First-principles data

4H-SiC (P63mc), Mg on Si's site next to Mg on Si's site, 4H polytype, charge -1, spin 3/2, on the hexagonal site of Si and the quasi-cubic site of Si, about C1 symmetry by PBEsol on HSE06 geometries -> total spin population on the C atoms 2.65 electrons, total spin population on the Mg atoms 0.14 electrons, total spin population on the Si atoms 0.20 electrons